freestanding HfO2 membrane with (100) faces and 6 cation layers, derived from the polar oIII polymorph (Pca2_1), polar axis c, 1×2 cell, bare, doped with 1 La for Hf and 1 F for O per 51 Å² cell, dopants in the middle layers
functional: r²SCAN+rVV10
remark: not checked against measurements
shortest La–F distance: 2.53 Å
mean per-bond change in bond vector at large distances from the dopants: 0.06 Å

freestanding Hf0.5Zr0.5O2 membrane with (001) faces and 6 cation layers, derived from the polar oIII polymorph (Pca2_1), polar axis c, Hf and Zr in alternate planes, 1×2 cell, with 2 × (OH⁻ added on the positive face and H⁺ added on the negative face), doped with 1 La for Hf and 1 F for O per 53 Å² cell, dopants in the outermost cation layer at the polarization's positive face
functional: r²SCAN+rVV10
remark: not checked against measurements
shortest La–F distance: 2.65 Å
mean per-bond change in bond vector at large distances from the dopants: 0.01 Å